DFT results

wurtzite Al0.75Y0.25N(0001) film sandwiched between C-terminated TaC(111) electrodes under short-circuit conditions, 8-cation-layer monodomain film, minority cations ordered in zigzag chains, sharp interfaces, NaCl-type TaC electrodes strained to the film lattice, layer index increasing in the direction of the polarization by r²SCAN+rVV10 (remark: not checked against measurements; the electrode is strained by up to 6.2%) -> out-of-plane polar cation-anion offset in cation plane 1 0.48 Å, out-of-plane polar cation-anion offset in cation plane 2 0.62 Å, out-of-plane polar cation-anion offset in cation plane 3 0.60 Å, out-of-plane polar cation-anion offset in cation plane 4 0.59 Å, out-of-plane polar cation-anion offset in cation plane 5 0.59 Å, out-of-plane polar cation-anion offset in cation plane 6 0.60 Å
parallel-plate capacitor of wurtzite-type Zn0.67Mg0.33O(0001) with both Cu(111) plates grounded, 8-cation-layer monodomain film, minority cations ordered in zigzag chains, sharp interfaces, fcc Cu electrodes strained to the film lattice, layer index increasing in the direction of the polarization by r²SCAN+rVV10 (remark: not checked against measurements) -> out-of-plane polar cation-anion offset in cation plane 1 0.60 Å, out-of-plane polar cation-anion offset in cation plane 2 0.61 Å, out-of-plane polar cation-anion offset in cation plane 3 0.62 Å, out-of-plane polar cation-anion offset in cation plane 4 0.62 Å, out-of-plane polar cation-anion offset in cation plane 5 0.62 Å, out-of-plane polar cation-anion offset in cation plane 6 0.61 Å
tetragonal (P4mm) KNbO3(001) sandwiched between SrO-terminated SrNbO3(001) electrodes under short-circuit conditions, 17 cation planes thick, ending in NbO2, cubic perovskite SrNbO3 strained to fit the film, started as one domain, polarity named as it started, planes counted from the interface that the polarization points away from by r²SCAN+rVV10 (remark: not checked against measurements; the film split into two opposed domains, so its polarization and field are only means) -> out-of-plane polar cation-anion offset in cation plane 1 0.26 Å, out-of-plane polar cation-anion offset in cation plane 2 0.21 Å, out-of-plane polar cation-anion offset in cation plane 3 0.20 Å, out-of-plane polar cation-anion offset in cation plane 4 0.11 Å, out-of-plane polar cation-anion offset in cation plane 5 0.16 Å, out-of-plane polar cation-anion offset in cation plane 6 0.09 Å
wurtzite Al0.67Sc0.33N(0001) film sandwiched between Ti-terminated TiN(111) electrodes under short-circuit conditions, 8 cation planes thick, ordered alloy with zigzag chains of the rarer cation, rock-salt TiN strained to fit the film, single domain, with Si in place of all the outermost cations at its top interface, polarized away from the top interface, planes counted from the interface that the polarization points away from by r²SCAN+rVV10 (remark: not checked against measurements; the electrode is strained by up to 5.6%; an interface reacted) -> out-of-plane polar cation-anion offset in cation plane 1 1.09 Å, out-of-plane polar cation-anion offset in cation plane 2 0.59 Å, out-of-plane polar cation-anion offset in cation plane 3 0.57 Å, out-of-plane polar cation-anion offset in cation plane 4 0.56 Å, out-of-plane polar cation-anion offset in cation plane 5 0.57 Å, out-of-plane polar cation-anion offset in cation plane 6 0.57 Å